First-principles data

bare (110) face of tungsten, HfCl4 adsorbed on a full inhibitor layer of p-toluidine (bound by toluidine → C7H8N* + ½ H2; 2.0 per nm²), lateral cell area: 1.48 nm²
functional: transition-state theory on rev-vdW-DF2//r2SCAN+rVV10
remark: not checked against measurements; with estimated vibrations
Arrhenius activation energy of molecular desorption (250 °C): 1.10 eV
log10 of the rate constant of molecular desorption in s⁻¹ (150 °C): 5.2
log10 of the rate constant of molecular desorption in s⁻¹ (250 °C): 7.7
log10 of the rate constant of molecular desorption in s⁻¹ (350 °C): 9.4

two-atom system of uncharged Fe and Au in free space, for the lowest state found, signed by the polarity of the gold end
functional: scalar-relativistic r2SCAN
dipole moment (0.8 Å apart): 0.98 D
dipole moment (0.9 Å apart): 1.40 D
dipole moment (1 Å apart): 1.81 D
dipole moment (1.1 Å apart): 2.37 D
dipole moment (1.2 Å apart): 2.71 D
dipole moment (1.3 Å apart): 1.05 D

the aqueous cleavage of the Si-O bond of SiF-O at a corner of the cage Si4O6, whose other corners bear H (a cluster model of SiO2) by acid hydrolysis with H3O⁺, 3 further explicit waters, etchant at 1 mol/L, associative path
functional: PBE0-D3(BJ)/SMD//B3LYP-D4
remark: this method missed its lab check; probably too high, as the hydronium must stay beside the bond
Gibbs energy of the third intermediate relative to the separated reactants (adduct, 25 °C): 57.3 kJ/mol
Gibbs energy of the fourth transition state relative to the separated reactants (Si-O breaks, 25 °C): 60.2 kJ/mol
Gibbs energy of the product complex relative to the separated reactants (25 °C): -38.4 kJ/mol

free-standing HfO2 slab (parent phase: polar orthorhombic Pca21, orientation: (101), cation layers: 4), polarization along c, per 36 Å² cell: 3 H2O on each side, 1 H⁺ removed from the positive side and added to the negative side
functional: r2SCAN+rVV10
remark: the same calculation in HSE06 missed its lab check; sensitive to the arrangement of H; the k-mesh can miss a band edge
ionisation energy (from the bulk band edge, polarization's positive face): 6.80 eV
ionisation energy (from the bulk band edge, polarization's negative face): 5.65 eV